Simulation summary

Si(100)-2×1 with mixed OH/H dimers (one OH and one H each, OH all on the same side of the row) vs a-SiO2 (4.1 OH nm⁻²), initial uptake of bis(cyclopentadienyl)ruthenium with no inhibitor, precursor partial pressure 10 Pa by transition-state theory on optB88-vdW//r²SCAN+rVV10 (no better than guessing on published processes) (remark: r2SCAN+rVV10 missed its lab check on sticking probabilities; first steps on ideal surfaces, not a film's selectivity; one patch of a glass that a learned potential made; the slab has a lower form; this approach missed its lab check on selectivity; uptake on hydroxylated Si may be too high) -> log10 of the adsorption rate ratio hydroxylated Si/SiO2 at 150 °C -4.0, log10 of the adsorption rate ratio hydroxylated Si/SiO2 at 250 °C -3.4, log10 of the adsorption rate ratio hydroxylated Si/SiO2 at 350 °C -3.4